Computed values

[ωB97M-V//ωB97X-D3(BJ)] gaseous Ru(acac)(cod)⁺, cation of: (acetylacetonato)(1,5-cyclooctadiene)ruthenium: ground state multiplicity M = 3
[ωB97M-V//ωB97X-D3(BJ)] gaseous ZrCp2⁺, cation of: bis(cyclopentadienyl)zirconium: ground state multiplicity M = 2
[ωB97M-V//ωB97X-D3(BJ)] gaseous Ru(CO)⁺, cation of: carbonylruthenium: ground state multiplicity M = 4
[ωB97M-V//ωB97X-D3(BJ)] gaseous NtBu⁺, rearranged, cation of: tert-butylnitrene: ground state multiplicity M = 2
[ωB97M-V//ωB97X-D3(BJ)] gaseous IrCl(NH2)⁻, anion of: amidochloroiridium: ground state multiplicity M = 3
[ωB97M-V//ωB97X-D3(BJ)] gaseous Zn(CH3CH)(C2H5): multiplicity of the most stable spin state = 2
[ωB97M-V//ωB97X-D3(BJ)] gaseous Mo(OSi(OSiH3)3)Cl4: multiplicity of the most stable spin state = 2
[ωB97M-V//PBE0-D3(BJ)] gaseous ScBr (remark: spin-contaminated; a ground state's spin is unsure): electronic ground-state spin multiplicity = 1